Cu3TaSe4 (P-43m) by PET-OMat-S (machine-learned potential) (remark: without LO-TO splitting) -> ω_max(Γ) 268 cm-1
Na6NBi (P-6m2) by DFT (PBEsol) (remark: without LO-TO splitting) -> ω_max(Γ) 285 cm-1
HfZrMoN3 (I4mm) by MACE-MPA-0 (machine-learned potential) (remark: without LO-TO splitting) -> ω_max(Γ) 484 cm-1
LaO (Fm-3m), on the lattice of CeO by DFT (PBEsol) (remark: without LO-TO splitting) -> ω_max(Γ) 419 cm-1
YRh2Si2 (I4/mmm) by DFT (PBEsol) (remark: without LO-TO splitting) -> ω_max(Γ) 458 cm-1
B2 ZrPt by DFT (PBEsol) (remark: without LO-TO splitting) -> ω_max(Γ) 127 cm-1
Co6Al2C (P4/mmm) by MACE-MPA-0 (machine-learned potential) (remark: without LO-TO splitting) -> ω_max(Γ) 612 cm-1
VIrSi (F-43m) by DFT-LDA (remark: without LO-TO splitting) -> ω_max(Γ) 325 cm-1